Computed values

- bixbyite In2O3 (Ia-3), Zn on In's site next to a vacancy of In, charge -1, spin 1/2, on the In site with 6 O at a mean 2.18 Å and the In site with 6 O at a mean 2.19 Å, about C1 symmetry, nucleus: O with 4 In at 2.16 to 2.26 Å, 3.62 Å from the atom with the most spin: HSE ¹⁷O isotropic hyperfine coupling constant -4.80 MHz, oxygen-17 anisotropic hyperfine constant b, defined by A∥ = a + 2b -2.76 MHz, ¹⁷O NQCC -1.11 MHz, EFG asymmetry parameter η 0.54, Voronoi spin population of the atom 0.014 electrons, local s-channel spin population (PAW-sphere projection) 0.001 electrons
- interfacial Cl in the Cu(111)/N-TiN(111) coincidence interface (N-terminated TiN), 0.66 nm² of interface per solute atom, surface cell ratio 4:3, relative rotation 30°, residual TiN strain -2.4% / -2.4%: RPBE (remark: the same calculation in r2SCAN missed its lab check; an idealized interface, with no sites tried inside the TiN) Δ(2γ_int) per solute atom in the Rice-Wang model, solute on the TiN fracture surface (negative = embrittling) -3.02 eV
- gaseous ZnEtPh, name: ethyl(phenyl)zinc: ωB97M-V without VV10//ωB97X-D3(BJ) magnitude of the dipole moment 0.29 D
- Al3Ta (I4/mmm), (100) surface, axes: 3.8 × 3.8 × 8.6 Å: r2SCAN+rVV10//rev-vdW-DF2 (remark: not checked against measurements) work function φ 4.5 eV; vs experiment: Al3Ta (phase not stated): work function = 3 eV (1500 K, approximate)
- amorphous SiO2 with 2.1 OSiMe3 and 2.1 OH per nm², O atom (in O4Ru; bonded to Ru, and to C of the surface) of reacted RuO4 (turned into CH3O4Ru (with CH3 from the slab, on Si)), surface coverage 0.69 nm⁻²: PBEsol ΔSCF on r2SCAN+rVV10 geometries (remark: its lab check passed, but had no case like this; one small patch, and a learned potential made the glass; the surface is metastable, as it has a lower form; other products may be lower) O 1s BE (vs. E_vac of the adsorbate-free surface, one-point calibration to experiment) 537.08 eV, XPS chemical shift of O 1s from the substrate component -0.46 eV
- wolfram (Im-3m), constant hydrostatic P = −2 GPa, (112)[-1-11] shear, other σij relaxed, stress and strain referenced to the state under P alone: r²SCAN ΔV/V0 at shear strain γ = 1.4% 0.0 %, ΔV/V0 at shear strain γ = 3.5% 0.0 %, ΔV/V0 at shear strain γ = 7% 0.2 %, ΔV/V0 at shear strain γ = 10.5% 0.4 %, ΔV/V0 at shear strain γ = 14% 0.8 %, ΔV/V0 at shear strain γ = 17.5% 1.1 %
- corundum (aluminum(III) oxide), carbon-for-aluminum substitution (CAl), q = +1, C relaxed off-site, no electron–phonon scattering, defect density 1e20 cm⁻³: PBEsol (partly with r2SCAN force constants) + T-matrix and Boltzmann transport (remark: the same calculation in r2SCAN missed its lab check on dopants that give free carriers) average defect scattering rate of 2 THz phonons from mass contrast alone 0.024 ns⁻¹, average defect scattering rate of 3 THz phonons from mass contrast alone 0.12 ns⁻¹, average defect scattering rate of 4 THz phonons from mass contrast alone 0.40 ns⁻¹, average defect scattering rate of 6 THz phonons from mass contrast alone 2.5 ns⁻¹, average defect scattering rate of 8 THz phonons from mass contrast alone 12 ns⁻¹, average defect scattering rate of 12 THz phonons from mass contrast alone 20 ns⁻¹
- gaseous Mo(MeCp)(CO), name: carbonyl(methylcyclopentadienyl)molybdenum: binary-encounter-Bethe (BEB) theory on Hartree-Fock orbitals with an ωB97M-V threshold (remark: not checked against measurements; Hartree-Fock's electronic state may differ from DFT's; a ground state's spin is unsure) Maxwellian EII rate coefficient at kT_e = 2 eV 1.7e-15 m³/s, Maxwellian EII rate coefficient at kT_e = 3 eV 8.6e-15 m³/s, Maxwellian EII rate coefficient at kT_e = 5 eV 4e-14 m³/s, Maxwellian EII rate coefficient at kT_e = 10 eV 1.7e-13 m³/s
- a 6-atom Re cluster on monolayer WSe2, unreacted with the surface: HSE06+D3(BJ)//r2SCAN+rVV10 (remark: the same calculation in r2SCAN+rVV10 missed its lab check; the program warned about an electronic state) energy of the heaped or upright form less the flat-lying form -2.66 eV
- the gas-phase dissociative ionization e⁻ + CH3C≡CH → CH2C≡CH + H⁺ + 2 e⁻, parent molecule: propyne: ωB97M-V//ωB97X-D3(BJ) 0 K thermochemical limit for the reaction 17.30 eV
- polar orthorhombic (Pca21) HfO2 with Ca on 6.25% of the cation sites and compensating vacancies on 3.12% of the O sites, stress-free, one quasi-random Hf30Ca2O62 cell: r²SCAN mean static dielectric constant at fixed strain 21.3, static k value along the long a-axis at fixed strain 19.2, static dielectric constant along b at fixed strain 22.2, static k value along the polar c axis at fixed strain 22.6
- NHN(ads) on HfN(100) with Hf/N termination: rev-vdW-DF2 (remark: the program warned about an electronic state) adsorbate net charge from Bader charge analysis -1.17 e, work function change upon adsorption at one adsorbate per 1.03 nm² 0.18 eV, highest-frequency harmonic mode of the adsorbate 3290 cm⁻¹